Calculated properties

We ran r2SCAN-D4//ωB97X-D3(BJ) on the gas-phase dissociation MoCl4(thf)2 → MoCl3(thf)2 + Cl (thf: tetrahydrofuran) (remark: not checked against measurements) and found that its bond dissociation energy at 0 K is 3.19 eV. We ran B2GP-PLYP-D3(BJ)//ωB97X-D3(BJ) on the gas-phase dissociation Pt(vtms)(CO)2 → Pt(CO)2 + SiMe3(vinyl) (vtms: vinyltrimethylsilane) (remark: not checked against measurements) and found that its bond dissociation energy at 0 K is 1.40 eV. We ran r2SCAN-D4//ωB97X-D3(BJ) on the gas-phase dissociation Mo(CO)4(py) → Mo(CO)4 + pyridine (py: pyridine) (remark: not checked against measurements) and found that its bond dissociation energy at 0 K is 1.49 eV. When SnF4(PH3) → SnF4 + PH3 (gas phase) is calculated with CCSD(T)//ωB97X-D3(BJ) (remark: not checked against measurements), the bond dissociation energy at 0 K is 0.51 eV. When the gas-phase dissociation Hf(CF3)(NMe2)3 → Hf(NMe2)3 + CF3 is calculated with ωB97M-V//ωB97X-D3(BJ) (remark: not checked against measurements), the bond dissociation energy at 0 K is 3.90 eV. We ran r2SCAN-D4//ωB97X-D3(BJ) on the gas-phase reaction Sc(CH(CH3)2)Cl2 → ScCl2 + CH(CH3)2 (remark: not checked against measurements) and found that its bond dissociation energy at 0 K is 2.62 eV. When the gas-phase dissociation SeH(NHtBu) → SeH + NHtBu is calculated with PBE0-D3(BJ)//ωB97X-D3(BJ) (remark: not checked against measurements), the bond dissociation energy at 0 K is 2.20 eV. We ran CCSD(T)//ωB97X-D3(BJ) on the gas-phase dissociation PhNMe2 → Ph + NMe2 (parent molecule: N,N-dimethylaniline) (remark: not checked against measurements) and found that its bond dissociation energy at 0 K is 4.01 eV.